First-principles data

crystal, symmetry, case, functional, remark, result
AgCoF4, "Cmmm, No. 65", "(010) slab, 3.6 Å thick", PBEsol+U, not the ground state, ionization potential (IP) 7.08 eV
Ba2SrHf2O7, "I4/mmm, No. 139", -, DFT-r2SCAN, -, cell parameter a 4.145 Å; unit-cell edge length c 21.69 Å
Cd2STe, "Pmn2_1, No. 31", "(100) slab, 8.7 Å thick", DFT-PBEsol, -, ionization potential (IP) 5.61 eV
TiVCSi, "Pmm2, No. 25", "neutral point defect C(i), 32-atom host supercell, chemical potentials taken from the elemental phases", vdW-DF2, doubtful: it includes the strain energy of another functional's geometry, formation energy 0.86 eV
Ni4Cu3Al7, "Amm2, No. 38", -, WC, doubtful: it includes the strain energy of another functional's geometry, ΔEf -0.48 eV/atom
Pt3Ni2CuAl6, "Cmmm, No. 65", -, DFT-r2SCAN, -, cell parameter a 5.784 Å; b 17.47 Å; unit-cell edge length c 3.178 Å
Nb3Se4, "P6_3/m, No. 176", "point defect La(Nb), substituted fraction x = 1/12", DFT-r2SCAN, -, "unit-cell edge length c 3.558 Å; doped-site bond distance d_avg, averaged over the 8 nearest neighbours 3.056 Å; ΔV/V (per-atom volumes) 6.420 %"
MgCd2ZnO4, "Cm, No. 8", -, DFT-PBEsol, -, G_VRH 25.90 GPa; E_Hill 72.27 GPa; Poisson's ratio νH in the Hill approximation 0.395